According to r2SCAN+rVV10, the band of the skeletal bend at C bonded to O and Ru (mixed with the skeletal bend at Ru bonded to seven C and O; skeletal bend at CH bonded to two C and Ru; the highest in wavenumber of 3 such; 2 modes per cell) at the reacting site before the step O-Ru(C5H5)(CO)2* + H2O → O-Ru(OH)(CO)2* + CpH (earlier: RuCpEt(CO)2 binds at O-H and loses Et as C2H6) on α-cristobalite SiO2(101) with 4.9 single silanols per nm² (1.6 nm² cell) (remark: such values missed their lab check in r2SCAN+rVV10) has a harmonic vibrational frequency (intensity-weighted average) of 581 cm⁻¹ and a harmonic frequency with H replaced by D of 561 cm⁻¹.